Simulation summary

With PBEsol on r2SCAN+rVV10 geometries, we obtain for an IrAl(001)/PbZr0.5Ti0.5O3(001)/IrAl(001) capacitor (P4mm film, Ir-terminated electrodes) under short-circuit boundary conditions (16 cation planes thick, ending in (Zr,Ti)O2 below and PbO above, ordered alloy, CsCl-type IrAl strained to fit the film, abrupt single-domain model, polarized toward the top interface) (remark: not checked against measurements; the electrode is strained by up to 5.7%; sensitive to the k-mesh) an E_⊥ in the film (normal to the film plane, negative if opposing P) of -0.2 MV/cm.

Calculations on a freestanding Hf0.5Zr0.5O2 membrane with (-111) faces and 6 cation layers, derived from the monoclinic P21/c polymorph (Hf/Zr planar ordering, bare, 1 Zn_Hf and 1 V_O per 44 Å² cell, dopants in the central layers) with r2SCAN+rVV10 (remark: not checked against measurements) yield a doping energy with wurtzite ZnO as Zn reservoir and monoclinic HfO2 as product phase of 2.278 eV per Zn and an absolute difference in vacuum-level step between the doped and undoped films of 0.51 eV.

With r²SCAN, we obtain for Cl on C's site next to a vacancy of Si in 4H-SiC (P63mc) (in its lowest form at each charge) (remark: not checked against measurements) a (0/-) level relative to the valence band maximum of 1.60 eV, a pressure derivative of the (0/-1) level position above the valence-band maximum of 1 meV/GPa and a pressure coefficient of E_C − ε(0/-1) of 2 meV/GPa.

With r2SCAN+rVV10, we obtain for WOCl4 on the bare molybdenum (110) surface (coverage 0.89 per nm², reacted: split into WOCl3 (on Mo) and Cl (on Mo), 1 W-Cl bond opened) (remark: this method missed its lab check; other products may be lower) an adsorption energy with surface reaction, referenced to the gas-phase molecule (exothermic negative) of -6.54 eV.

Calculations on the Pt–Li complex (Pt_Si–Li_i) in diamond cubic Si (#227) (spin-1/2 center with charge 0 and roughly C1 symmetry) with PBEsol on HSE06 geometries (remark: the ground state is unsure) yield an integrated spin density summed over all Li sites of 0.01 electrons, an integrated spin density summed over all Pt sites of 0.18 electrons and an integrated spin density summed over all Si sites of 0.81 electrons.

Calculations on the reaction Hf(CH3O)(MeCp)2(CH3)* + H* → Hf(CH3O)(MeCp)2* + CH4* on Si-terminated HfSi(210) (axes b < c < a) with rev-vdW-DF2 yield a length of the breaking Hf-C bond in the transition state of 2.46 Å, a d(C–H) at the transition state for the incipient bond of 1.43 Å, a magnitude of the imaginary frequency at the transition state in the rigid-slab approximation of 1181 cm^-1, a q_ads(TS), net Bader charge of -0.12 e and a zero-point vibrational energy correction to the forward reaction barrier of -0.08 eV.

Calculations on cleavage along a (10-10) plane doped with Fe at Al sites in AlN (#186) (WZ phase, Fe coverage of the plane 1.62 nm⁻² = 1 per 4 primitive surface cells, cell charge q = 0, interlayer distance at the cut 1.79 Å, both surfaces Al–N terminated) with PBEsol on rescaled r2SCAN geometries (remark: not checked against measurements) yield a change in unrelaxed cleavage energy per Fe atom with respect to the pristine crystal of -0.85 eV, a rigid-block cohesive strength estimated at the separation of maximum traction in r2SCAN of 40.8 GPa and a relative change in cohesive strength vs. the pure crystal (estimated at the r2SCAN peak-stress separation) of -3.1 %.

With r2SCAN+rVV10, we obtain for the band of the bend of OH bonded to three Al (the higher in wavenumber of 2 such; one mode per cell) at the reacting site after the step O-SiMe3* + Al2Me6 → O-Al2Me5* + SiMe4 (earlier: SiMe3(NMe2) binds at O-H and loses NMe2 as HNMe2) on hydroxylated α-Al2O3(0001) surface with 15.3 bridging OH groups per nm² (1.4 nm² surface cell) (remark: such values missed their lab check in r2SCAN+rVV10; the product may have lower forms) a vibrational frequency in the harmonic approximation of 1276 cm^-1 and a harmonic wavenumber after deuteration (H → D) of 936 cm^-1.

With BEEF-vdW on rev-vdW-DF2 geometries, we obtain for an ordered monolayer of the alcohol C10H5F17O (R-OH → RO* + ½ H2, R = 1H,1H,2H,2H-perfluorodecyl) on bare Ir(111) (2.62 molecules per nm², 1 per cell) (remark: this kind of calculation missed its lab check; such changes were mostly too negative) a WF shift vs. uncoated substrate of -0.18 eV.

Calculations on the aqueous conversion of [NiCl(H2O)5]²⁺ (octahedral, doublet) to [NiCl(H2O)5]²⁺ (octahedral, quartet) with LC-ωPBE-D3(BJ)/SMD//B3LYP-D4 with no outer waters (remark: not checked against measurements; spin-contaminated) yield a standard-state Gibbs free energy change (25 °C) of 7.9 kJ/mol.

Calculations on gaseous PtOCl2(CO)2 with r2SCAN-D4//ωB97X-D3(BJ) (remark: the singlet is spin-contaminated, so the true gap may be twice this; a species has a lower, rearranged form; strong spin-orbit coupling is left out) yield an energy of the singlet state with respect to the triplet state of 8.7 kJ/mol.

Calculations on an O atom (bonded to 2 In and 2 Zn; 3.20 Å from the defect) at an O vacancy with one H 2.9 Å away (charge -1; as H on metal; the missing O was bonded to 4 Zn; the metals nearest to the vacant site are Zn at 1.5 Å, Zn at 1.6 Å, Zn at 1.8 Å, Zn at 2.3 Å and Zn at 3.2 Å) in In-Zn-O in the amorphous phase (In:Zn at. ratio 1:2) with LAK on r2SCAN geometries (remark: such values missed their lab check; a learned potential made the glass; it may ionize in a larger cell; metals trap two of the electrons, and in HSE06 such forms are almost never as stable as charge +1; the sign means little, as η is near 1) yield a NQCC C_Q for ¹⁷O of -2.32 MHz.